Formula & Space group & System & Functional & Result \\
\hline
Sr$_2$CdN$_2$ & I4/mmm, tetragonal & - & r²SCAN+rVV10 & enthalpy of formation -0.59 eV per atom \\
KNi$_2$S$_3$ & P$\bar{3}$m1, trigonal & - & r²SCAN & net magnetic moment μ 0.00 μ_B/atom \\
CaZn$_2$N$_2$ & P$\bar{3}$m1, trigonal & - & r²SCAN & crystal density 5.39 g/cm³; decomposition energy ΔE$_d$ (compound minus competing phases) -95 meV atom⁻¹; crystal binding energy relative to isolated atoms 3.47 eV per atom \\
Zr$_7$Sn & P4/mmm, tetragonal & - & phonons alone in r²SCAN, at 300 K & electron MFP at room temperature from r²SCAN 2.1 nm \\
Be(OH)F & Pna2$_1$, orthorhombic & gap: G0W0, wavelength: 157, thickness: 500 & r²SCAN+rVV10 with independent particles and G0W0's gap & spread in the absorption edge across light polarizations 0.13 eV; α at λ = 157 nm 0.00 per μm; high-frequency dielectric constant ε$_∞$ in the independent-particle approximation 2.00; Abbe number (ν$_d$) 158.6 \\
ordered InTe$_{0.5}$S$_{0.5}$ & R$\bar{3}$m, rhombohedral & - & r²SCAN, from the optical spectrum & free-carrier plasma energy 5.97 eV \\
YCo$_2$B$_2$ & I4/mmm, tetragonal & - & r²SCAN, from the optical spectrum & free-carrier plasma energy 4.33 eV \\
ZrMo$_3$ & Pm$\bar{3}$n, cubic & - & r²SCAN+rVV10 & solar-weighted absorptance of a planar surface 32 %; −ε′/ε″ (633 nm) 0.45; spectral reflectance at 633 nm 70 %; daylight transmittance at a film thickness of 10 nm 15 %; reflectance difference between polarizations at 633 nm 0 points; avg. imaginary dielectric constant from band-to-band transitions (800–2500 nm) 73.6 \\